DFT results

| compound | symmetry | system | functional | remark | result |
|---|---|---|---|---|---|
| silicon (100)-(2×1) surface with one NH₂ group and one hydrogen atom per dimer and the groups lined up on one side of the row | - | band of the Si-H stretch of SiH bonded to three Si (2 modes per cell) at the reacting site before the step N-H* + MoO2Cl2 → N-MoO2Cl* + HCl, 1.2 nm² surface cell | rev-vdW-DF2 | - | harmonic wavenumber (intensity-weighted mean) 2049 cm-1 |
| α-Ga2O3 | R-3c | In on Ga's site | DFT-r2SCAN | - | Bader charge of the In atom (defect charge 0) 1.99 e |
| beta-Si₃N₄ | - | Irᵢ, total magnetic moment 0 μB for q = +3 and 1 μB for q = +2 | HISS + one-dimensional multiphonon theory with HSE06 coupling | the carrier changes its orbital on the way; the repulsion is overstated; such values missed their lab check badly, and real capture can be far faster | direct multiphonon capture cross-section at 300 K (hole capture at charge +2) 1.1e-23 cm² |
| reaction Ru(C2H5)Cp(CO)2* + H* → Ru(C2H5)(CO)2* + CpH* on Ru(10-15) | - | - | RPBE//rev-vdW-DF2 | only an estimate, as no saddle converged | activation barrier from the separately adsorbed reactants 1.31 eV |
| the reaction MoBr4* + Si* → MoBr3* + SiBr* on Si-terminated tetragonal MoSi2(112) | - | - | RPBE//rev-vdW-DF2 | a lower path, on which other bonds change too, may exist | activation barrier from the separately adsorbed reactants 1.01 eV |
| aqueous cleavage of the Si-O bond of Si(C2H5)(OH)2-OSiH3 (a cluster model of a low-k film or a silane's monolayer) by H3PO4 | - | 1 M etchant, 3 more waters treated explicitly, associative channel | ωB97M-V/SMD//B3LYP-D4 | this method missed its lab check | electronic energy of the reactant complex relative to the separated reactants -49.5 kJ/mol; electronic energy of the first transition state relative to the separated reactants (Si-O forms and H transfer) 5.5 kJ/mol; electronic energy of the intermediate relative to the separated reactants (adduct) -14.8 kJ/mol; electronic energy of the second transition state relative to the separated reactants (Si-O breaks and 3 H transfers) 19.5 kJ/mol; electronic energy of the product complex relative to the separated reactants -33.0 kJ/mol |
| gas-phase reaction Ru(TMM)(CO)₂ + NH₃ → RuH(NH₂)(TMM)(CO)₂ | - | tmm: trimethylenemethane | ωB97X-D3(BJ) | a species has a lower, rearranged form | reaction entropy at 298 K and 1 bar -146.1 J/(mol K); zero-point contribution to the reaction enthalpy 0.0 kJ/mol |
| gas-phase reaction TiMe4 → TiMe3 + Me | - | - | PBE0-D3(BJ) | - | bond dissociation enthalpy at 298 K 255.0 kJ/mol; reaction entropy at 298 K and 1 bar 163 J/(mol K) |
| deprotonation of [Pb(OH)₂(H₂O)₂] in water to give [Pb(OH)₃]⁻, H₂O and H⁺ | - | - | PBE0-D3(BJ)/SMD//B3LYP-D4 with 12 explicit outer waters | the same calculation in ωB97M-V/SMD missed its lab check; the method's mean absolute error on like measurements is 2.2 log units | pKa at 25 °C 9.9 |
| O interstitial in amorphous In-Ga-O (In:Ga = 2:1) | - | at a site where it rests at charge 0 as a peroxide ion, with O bonded to Ga at 2.14 Å, In at 2.24 Å, In at 2.44 Å, and O bonded to Ga at 2.05 Å, In at 2.23 Å, In at 2.40 Å, In at 2.63 Å, Fermi level at the conduction band minimum, against ½O2 | DD-PBE0 | a learned potential made the glass; not checked against measurements, and a related check on crystals missed; one site in one model | formation energy (charge 0) 1.29 eV; formation energy (charge -2) -1.81 eV |
| clean Si(001)-(2×1) under −3.0% biaxial strain | - | neutral Ge atom on Si's site, 2.22 nm² supercell | r2SCAN+rVV10 | this method missed its lab check | segregation energy from the ninth atomic layer to the top atomic layer (negative if favourable) -0.37 eV; segregation energy from the ninth atomic layer to the second atomic layer (negative if favourable) -0.01 eV; segregation energy from the ninth atomic layer to the third atomic layer (between the dimer rows) (negative if favourable) -0.03 eV; segregation energy from the ninth atomic layer to the third atomic layer (under a dimer row) (negative if favourable) 0.02 eV; segregation energy from the ninth atomic layer to the fourth atomic layer (between the dimer rows) (negative if favourable) -0.04 eV; segregation energy from the ninth atomic layer to the fourth atomic layer (under a dimer row) (negative if favourable) 0.02 eV |
| C | Fd3̄m | Te_C, q = -1, spin 1/2, with off-center relaxation of Te, defects at 1×10²⁶ m⁻³, phonon-electron scattering omitted | HSE06 (partly with r2SCAN force constants) + T-matrix and Boltzmann transport | the same calculation in r2SCAN missed its lab check on dopants that give free carriers; leaves out scattering by the defect's spin or reorientation; from a small supercell, whose images affect the defect strongly | reduction of the lattice thermal conductivity at 300 K 86 %; added thermal resistivity at 300 K 2.4 m K/kW |